DFT results

With r2SCAN-D4/SMD//B3LYP-D4 with no outer waters, we obtain for the aqueous conversion of [RuO2(H2O)4]²⁺ (octahedral, triplet) to [RuO2(H2O)4]²⁺ (octahedral, singlet) (remark: not checked against measurements) a standard Gibbs energy change (ΔG°, 25 °C) of 16.1 kJ mol⁻¹.
With ωB97M-V/SMD//B3LYP-D4 with 12 explicit outer waters and a learned potential's vibrations, we obtain for the aqueous conversion of [AsO2(HO2)2]⁻ (tetrahedral, singlet, ligand bound by 2 O, protonated at O ×2) to [As(HO2)2(OH)4]⁻ (octahedral, singlet, ligand bound by 2 O, protonated at O ×2) (balanced by liquid water; ligand, in any protonation state: peroxide) (remark: not checked against measurements; unsure by about 10 kJ/mol) a standard Gibbs energy change (ΔG°, 25 °C) of 10.0 kJ mol⁻¹.
With r2SCAN-D4/SMD//B3LYP-D4 with no outer waters, we obtain for the aqueous conversion of [Zn(C3H4N2)2(H2O)4]²⁺ (octahedral, singlet, ligand bound by 2 ring N, protonated at ring N ×2) to [Zn(C3H4N2)2(H2O)2]²⁺ (tetrahedral, singlet, ligand bound by 2 ring N, protonated at ring N ×2) (balanced by liquid water; ligand, in any protonation state: imidazole) (remark: not checked against measurements) a standard Gibbs energy change (ΔG°, 25 °C) of -1.5 kJ mol⁻¹.
Calculations on the aqueous conversion of [ZrF3(OH)(H2O)4] (dodecahedral, singlet) to [ZrF3(OH)(H2O)2] (octahedral, singlet) (balanced by liquid water) with ωB97M-V/SMD//B3LYP-D4 with no outer waters (remark: not checked against measurements) yield a standard Gibbs energy change (ΔG°, 25 °C) of -27.0 kJ mol⁻¹.